Compound	Case	Method	Remark	q_stable at EF = E_VBM of orthorhombic Hf0.5Zr0.5O2 [e]	Preferred charge state with EF at the bottom of the conduction band of orthorhombic Hf0.5Zr0.5O2 [e]
an O vacancy with added 2 H near the interface of orthorhombic Hf0.5Zr0.5O2(100) on amorphous SiO2	3.0 Å into the orthorhombic Hf0.5Zr0.5O2 from interface 1	DFT-r2SCAN	one site in one model; shallow levels aren't counted; the passivant doesn't stay bonded at the defect; a nearby site is lower; a lower state of another sort isn't counted; its depth differs with its charge	4	-1